Computed values

Crystal & Space group & Theory & Remark & Energy of mixing from K2CdSnS4 and Na2CdSnS4 in the I-4 structure [meV/atom] \\
\hline
Cd1 K1 Na1 S4 Sn1 & I-4, No. 82 & DFT-LDA & doubtful: the cell and its end members may not have kept one structure & -19.65 \\